Calculations on O3 Sc1 Y1 (Cm) with DFT (r2SCAN) yield an average distance from Sc to its 4 nearest neighbors of 2.107 Å.

Calculations on Ga2 N3 Sc1 (Cmc21) with DFT (PBEsol) yield an average distance from Sc to its 4 nearest neighbors of 2.095 Å.

Calculations on Sc2GaN3 (Cmc21) with DFT (PBEsol) yield an average distance from Sc to its 4 nearest neighbors of 2.139 Å.

With DFT-LDA, we obtain for Al2 N3 Sc1 (Cm) an average distance from Sc to its 4 nearest neighbors of 2.055 Å.

With DFT (PBEsol), we obtain for Al1 Ga3 N6 Sc2 (Cm) an average distance from Sc to its 4 nearest neighbors of 2.053 Å.

With DFT (PBE), we obtain for GaSc2InN4 (P1) an average distance from Sc to its 4 nearest neighbors of 2.103 Å.

Calculations on ordered Sc0.125Ga0.125Al0.75N (P1) with DFT (PBEsol) yield an average distance from Sc to its 4 nearest neighbors of 2.035 Å.